CuCo5S8 (copper cobalt sulfide) [F-43m]
functional: DFT (PBEsol)
cell parameter a: 9.253 Å
volumetric mass density: 5.154 g/cc
mean NN distance: 2.174 Å

Pt3Ni3GeSi2 [I-4m2]
functional: DFT (PBEsol)
cell parameter a: 3.776 Å
lattice parameter c: 17.92 Å
volumetric mass density: 11.57 g/cc
mean NN distance: 2.375 Å
shortest bond length from Si to its first coordination sphere: 2.347 Å
distance from silicon to the furthest atom in its first coordination sphere: 2.386 Å

ordered SrZr0.5Ti0.5O3 [I4/m], biaxially strained by +0.75% in the (001) plane
functional: DFT (PBE)
cell parameter a: 5.730 Å
lattice parameter c: 8.124 Å
volumetric mass density: 5.109 g/cc
mean NN distance: 2.129 Å
shortest bond length from Zr to its first coordination sphere: 2.090 Å
distance from zirconium to the furthest atom in its first coordination sphere: 2.109 Å

InAl2N3 (indium aluminum nitride) [Cm], biaxially strained by +1.6% in the (100) plane
functional: DFT (PBE)
cell parameter a: 11.94 Å
unit cell dimension b: 3.306 Å
lattice parameter c: 7.869 Å
volumetric mass density: 4.666 g/cc
mean NN distance: 1.955 Å
shortest bond length from Al to its first coordination sphere: 1.863 Å

NaMnO2 (sodium manganese(III) oxide) [P-1]
functional: DFT (PBE)
cell parameter a: 2.852 Å
unit cell dimension b: 3.264 Å
lattice parameter c: 5.576 Å
volumetric mass density: 4.054 g/cc
mean NN distance: 2.030 Å
shortest bond length from O to its first coordination sphere: 1.917 Å
measured: NaMnO2 (β, Pmmn): density 4.2 g/cm³

2H-chromium diselenide, biaxially strained by +2% in the (0001) plane
functional: rev-vdW-DF2
cell parameter a: 3.259 Å
lattice parameter c: 12.61 Å
volumetric mass density: 6.010 g/cc
mean NN distance: 2.441 Å
shortest bond length from Cr to its first coordination sphere: 2.441 Å
distance from chromium to the furthest atom in its first coordination sphere: 2.441 Å

ordered TiTa0.5Nb0.5N2 [P2/m], at 12 GPa
functional: DFT (PBE)
cell parameter a: 5.231 Å
unit cell dimension b: 3.015 Å
lattice parameter c: 5.277 Å
volumetric mass density: 8.997 g/cc
mean NN distance: 2.120 Å
shortest bond length from Nb to its first coordination sphere: 2.185 Å

GdSmFe4Co13 [R3m]
functional: PBE+U
cell parameter a: 8.364 Å
lattice parameter c: 12.24 Å

PdAuSn8 intermetallic [C222], biaxially strained by -0.75% in the (001) plane
functional: DFT (PBEsol)
cell parameter a: 6.453 Å
unit cell dimension b: 11.49 Å
lattice parameter c: 6.470 Å
volumetric mass density: 8.673 g/cc
mean NN distance: 2.791 Å
shortest bond length from Sn to its first coordination sphere: 2.782 Å

GeSSe [P3m1], under uniaxial strain of -1% in the [11-20] direction
functional: PBE+D3(BJ)
cell parameter a: 3.504 Å
lattice parameter c: 11.76 Å
volumetric mass density: 4.912 g/cc
mean NN distance: 2.487 Å
shortest bond length from S to its first coordination sphere: 2.434 Å
distance from sulfur to the furthest atom in its first coordination sphere: 2.457 Å
measured: unstrained GeSSe (β): density 3.6 g/cm³ (after shock compression)

Eu2AlSi (europium aluminum silicide) [C2/c]
functional: PBE+U
cell parameter a: 12.80 Å
unit cell dimension b: 6.497 Å
lattice parameter c: 12.02 Å
cell angle beta (conventional cell): 118.1 deg

HfZrN2 [C2/m], +3% uniaxial strain along [100]
functional: DFT (PBE)
cell parameter a: 11.03 Å
unit cell dimension b: 3.195 Å
lattice parameter c: 11.13 Å
volumetric mass density: 10.25 g/cc
mean NN distance: 2.268 Å
shortest bond length from N to its first coordination sphere: 2.256 Å